DFT results

We ran DFT-r2SCAN on Ga7TcSi8O28 (P1) (remark: the magnetic order is undecided) and found that its maximum atomic magnetic moment μ_max is 1.09 Bohr magnetons.
When In3P3Se4S8 (C2) is calculated with HSE06+D3, the calculated bandgap is 2.92 eV.
When In16Ga15Si2P31 (Pm) is calculated with r2SCANh, the calculated bandgap is 1.42 eV.
We ran DFT-HSE06 on MoBS3 (P-3m1) and found that its calculated bandgap is 1.65 eV.
When Zn2ScGaO5 (P63/mmc) is calculated with DFT-r2SCAN, the total magnetic moment per atom is 0.00 Bohr magnetons per atom.
When NaAlSi (P63/mmc) is calculated with DFT-r2SCAN, the formation energy from the elements is -0.05 eV atom⁻¹.
We ran DFT-r2SCAN on the (100) surface of Ba2HfTaO6 (Fm-3m) and found that its electron work function is 1.96 eV.
We ran DFT-r2SCAN on CuGeSi3As3 (Pmn21) and found that its crystallographic density D_x is 4.42 g/cm^3, its decomposition energy (negative if stable) is 86 meV per atom and its cohesive energy per atom is 3.81 eV atom⁻¹.
We ran DFT-r2SCAN on NiIrO3 (R3c) and found that its calculated bandgap is 0.00 eV.
When the (10-2) facet of Cs5RbPtTe2 (Pm) is calculated with r2SCAN+rVV10, the surface energy per unit area is 0.27 J/m2.
We ran r2SCAN+rVV10 on CsZr6Nb6Ge12Sb8Te4 (Fmmm) and found that its surface energy weighted by Wulff facet area fractions is 0.47 J/m2, its relative area of the most exposed facet family in the Wulff construction is 73 %, its degree of flatness of the equilibrium particle shape is 5.34, its equilibrium crystal shape (ECS) elongation is 1.01, its Wulff shape sphericity Ψ is 0.60 and its E_form (5 nm NP) is -0.474 eV atom⁻¹.
We ran DFT-r2SCAN on the (100) surface of BaTbCuSeS2 (Pnma) and found that its surface energy per unit area is 0.67 J/m2.
We ran r2SCAN+rVV10 on the (11-1) facet of Pb2Ta2O7 (C2/c) and found that its surface energy per unit area is 0.92 J/m2.
We ran r2SCANh on La7Cu8RhO16 (P2/m) and found that its crystallographic density D_x is 5.59 g/cm^3.
When interstitial H in Ti2Al5Ge (P-4m2) is calculated with DFT-r2SCAN, the binding energy of an extra hydrogen atom to the host lattice is -0.51 eV, the ΔV_rel(H_i) is 1.5 Å3 and the difference in total cell magnetic moment (with minus without one interstitial H atom) is 0.00 Bohr magnetons.
We ran HSEsol on Cs16Ag7Bi8InBr48 (Fm-3m) and found that its calculated bandgap is 1.16 eV.
We ran DFT-r2SCAN on the (100) facet of SnGe20Si11 (I-42m) (remark: may be polar) and found that its surface energy per unit area is 1.27 J/m2.
We ran rev-vdW-DF2 on Ta6PdSbSe (P4mm) and found that its calculated bandgap is 0.00 eV.
When Th3Pt3Sb4 (I-43d) is calculated with DFT-r2SCAN, the crystallographic density D_x is 11.98 g/cm^3, the decomposition energy (negative if stable) is -220 meV per atom and the cohesive energy per atom is 5.76 eV atom⁻¹.
When CsSbTe2 (R3m) is calculated with r2SCAN+rVV10, the shear modulus of elasticity is 16 GPa and the E is 40 GPa.
When TbMgAlTe4 (Pnma) is calculated with an optimally tuned hybrid (remark: 4f levels left out), the calculated bandgap is 2.32 eV.
When Te2S3O13 (C2) is calculated with DFT-HSE06, the calculated bandgap is 4.59 eV.
We ran r2SCAN+U on FeNb2O6 (P42/mnm) and found that its maximum atomic magnetic moment μ_max is 3.49 Bohr magnetons, its saturation magnetic polarisation J_s is 0.00 T and its magnetic energy difference ΔE = E_other − E_FM (lowest-energy other order) is -3 meV per magnetic atom. In experiments on FeNb2O6 (Pbcn), the ordered moment is 3.87 μB (for Fe, 4.2 K).
We ran optB86b-vdW on GaCl3 (P21/c) and found that its total magnetic moment per atom is 0.00 Bohr magnetons per atom.